ωB97M-V/C-PCM//B3LYP-D4 run on H3PO4-induced splitting of GaCl2(H2O)-SbH2 (GaSb model cluster) at its Ga–Sb bond under aqueous conditions, 3 further explicit waters, etchant at 1 mol/L, a path on which the metal first binds the new group (remark: this method missed its lab check; the metal has fewer neighbors than in many solids, so may react far more easily than its film; the metal may hold too few waters; ωB97M-V's barriers on metals are below measured ones) finished: Gibbs free energy barrier at 25 °C (largest rise from the reactants or any preceding minimum) = 103.9 kJ mol⁻¹, log10(k_Eyring/s⁻¹) per bond at 25 °C with 1 mol/L etchant = -5.4
DFT-HSE06 run on monoclinic HfO2, Hf-site Zr paired with the O self-interstitial, charge +1, spin 1/2, about C1 symmetry, nucleus: O with 1 O at 1.37 Å, 2 Hf at 2.17 to 2.34 Å and 1 Zr at 2.29 Å, 1.37 Å from the atom with the most spin (remark: this charge is never the stable one) finished: ¹⁷O HFC principal value Aii (lowest in magnitude) = 8.45 MHz, ¹⁷O A-tensor eigenvalue of intermediate magnitude = 14.3 MHz, ¹⁷O HFC principal value Aii (greatest in magnitude) = -77.7 MHz, core spin-polarisation contribution to A_iso(¹⁷O) = 21.6 MHz
LC-ωPBE-D3(BJ)/SMD//B3LYP-D4 run on reaction of H3PO4 with the titanium silicate model compound Ti(OSiH3)2(OH)-OSiH3 to break the Ti–O bond under aqueous conditions, 3 further explicit waters, etchant at 1 mol/L, an alternative to the lowest path found, a path on which the metal first binds the new group (remark: this method missed its lab check; rough, as a constrained structure stands in for a saddle; the metal has fewer neighbors than in many solids, so may react far more easily than its film; the metal may hold too few waters; ωB97M-V's barriers on metals are below measured ones; forms with a further bridge, which can be much lower, were left out) finished: Gibbs free energy barrier at 25 °C (largest rise from the reactants or any preceding minimum) = 43.5 kJ mol⁻¹
DFT-r2SCAN run on Ta4N3 (space group I4/mmm), N-site Al, vacancy-ordered rock-salt structure, the lowest of the inequivalent sites (remark: not checked against measurements; the ideal crystal is unstable in this method) finished: solution energy of Al relative to bulk Al and N2 = 7.73 eV
harmonic transition-state theory on RPBE//rev-vdW-DF2 run on the reaction Al(N(CH3)3)* → Al* + N(CH3)3* on Al-terminated NiAl(100) finished: base-10 logarithm of the forward reaction rate constant in s⁻¹ at 200 °C = 5.6, base-10 logarithm of the forward reaction rate constant in s⁻¹ at 300 °C = 7.0, base-10 logarithm of the forward reaction rate constant in s⁻¹ at 400 °C = 8.0, lg(k_rev/s⁻¹) at 300 °C, site-normalised, unit coverages = 10.3
r2SCAN molecular dynamics run on initially clean Mo(110) surface with Br at a coverage of 7.2 × 10¹⁴ cm⁻², recoil ejection of MoBr from the surface, kick along the outward normal to the group MoBr as a whole with ligands that it shared with its neighbours, which has 10 Mo-Mo, 1 Mo-Br and 2 Br-Mo bonds to the surface and whose Mo lies 2.07 Å below the highest atom, 0.84 nm² cell at 0 K, one trajectory after a recoil of 11.04 eV finished: sum of the sphere-projected local magnetic moments on the MoBr at 164.98 fs = 3.92 Bohr magnetons, sum of the sphere-projected local magnetic moments on the MoBr at 207.86 fs = 3.99 Bohr magnetons, sum of the sphere-projected local magnetic moments on the MoBr at 269.58 fs = 3.82 Bohr magnetons, sum of the sphere-projected local magnetic moments on the MoBr at 364.18 fs = 3.91 Bohr magnetons
PBEsol on rescaled r2SCAN geometries run on TaC (space group Fm-3m), suspended 0.76 nm diameter [100]-oriented nanowire, 18 atoms per repeat, as Ta9C9 (remark: this method missed its lab check on elements' work functions) finished: electron work function = 3.65 eV
rev-vdW-DF2 run on Pt(CH3)2(CO)2 adsorbed on a PtSi(011) slab (axes b < a < c), Si-terminated and precovered with 2.5 H per nm², 1.58 nm² cell (remark: this method missed its lab check on clean surfaces; it may split as it lands) finished: adsorbate binding energy (negative = attractive) = -1.32 eV, ΔE_ads relative to the clean surface (positive = weaker adsorption) = 0.02 eV
LC-ωPBE-D3(BJ)/SMD//B3LYP-D4 run on the aqueous cleavage of the Y-O bond of Y(OH)F(H2O)-OY(OH)2(H2O) (a cluster model of Y2O3) by F⁻, 3 further explicit waters, etchant at 1 mol/L, a path on which the metal first binds the new group (remark: this method missed its lab check; the change with temperature is unreliable; rough, as its top isn't a saddle; the metal has fewer neighbors than in many solids, so may react far more easily than its film; the metal may hold too few waters; ωB97M-V's barriers on metals are below measured ones; forms with a further bridge, which can be much lower, were left out) finished: log10(k_Eyring/s⁻¹) per bond at 80 °C with 1 mol/L etchant = 8.3
G0W0@ωB97X-D3(BJ)//ωB97X-D3(BJ) run on gaseous RuOF, name: fluorooxoruthenium (remark: not checked against measurements; a ground state's spin is unsure) finished: binding energy of occupied level 7, counted from the highest, with levels of like energy grouped = 15.2 eV, binding energy of occupied level 8, counted from the highest, with levels of like energy grouped = 15.5 eV, binding energy of occupied level 9, counted from the highest, with levels of like energy grouped = 16.4 eV, binding energy of occupied level 10, counted from the highest, with levels of like energy grouped = 16.8 eV, binding energy of occupied level 11, counted from the highest, with levels of like energy grouped = 29.5 eV, binding energy of occupied level 12, counted from the highest, with levels of like energy grouped = 35.4 eV
G0W0@ωB97X-D3(BJ)//ωB97X-D3(BJ) run on gaseous Cr(CO)4(NCMe), name: (acetonitrile)tetracarbonylchromium (remark: not checked against measurements) finished: binding energy of occupied level 13, counted from the highest, with levels of like energy grouped = 17.6 eV, binding energy of occupied level 14, counted from the highest, with levels of like energy grouped = 18.1 eV, binding energy of occupied level 15, counted from the highest, with levels of like energy grouped = 18.4 eV, binding energy of occupied level 16, counted from the highest, with levels of like energy grouped = 18.6 eV, binding energy of occupied level 17, counted from the highest, with levels of like energy grouped = 25.9 eV, binding energy of occupied level 18, counted from the highest, with levels of like energy grouped = 30.0 eV
ωB97M-V//ωB97X-D3(BJ) run on gaseous Pd(Me-amd), name: (N,N'-dimethylacetamidinato)palladium (remark: not checked against measurements) finished: adiabatic electron affinity (anion optimises to a rearranged structure) = 1.21 eV